Calculated properties

## a-InGaZnO4 (cooling rate 270 K/ps), O atom (of a hydroxyl; neighbours Ga at 1.85 Å (which has 4 O), In at 2.21 Å (5 O); H at 0.967 Å; 0.97 Å from the defect) at interstitial H (charge +1; as a hydroxyl; nearest metals Ga at 2.5 Å, In at 2.7 Å, Zn at 3.0 Å, In at 3.2 Å and Ga at 3.6 Å), broadened by 1 eV, energy scale aligned to the experimental peak of ZnO
r²SCAN with half a core hole results
remark: such values missed their lab check; a learned potential made the glass
oxygen K-edge photoabsorption onset (defined by σ reaching 0.25 Mb): 533.99 eV
O K-edge absorption centroid position in the 528–548 eV window: 540.12 eV
O K-edge XAS peak position (1st of 3 peaks): 536.6 eV
O K-edge absorption peak energy (2nd of 3 peaks): 538.3 eV
O K-edge XAS peak energy E_peak (3rd of 3): 540.2 eV